First-principles data

vdW-DF2 predicts that ZrCl4 adsorbate on a clean RuAl(110) substrate (coverage 1.00 per nm², intact) has a shortest Zr-Ru bond length between adsorbate and surface of 2.53 Å.